DFT results

According to transition-state theory on rev-vdW-DF2//r²SCAN+rVV10 (no better than guessing on published processes), the initial uptake of bis(ethylcyclopentadienyl)ruthenium after the inhibitor acetylacetone (enol) (100 Pa; a layer with a one-molecule gap in each cell wherever it stays) on bare W(110) versus methylated amorphous SiO₂ (a model of SiOCH), with 2.8 Si-CH₃ and 1.4 OH per nm² (P_prec = 10 Pa) (remark: this method missed its lab check on sticking probabilities; first steps on ideal surfaces, not a film's selectivity; one patch of a glass that a learned potential made; the slab may have a lower form; this approach missed its lab check on selectivity; uptake on SiOCH may be too high; uptake on W(110) may be too high) has a log10 of the uptake rate on W(110) over that on SiOCH (250 °C) of 17.8 and a log10 of the uptake rate on W(110) over that on SiOCH (350 °C) of 15.0.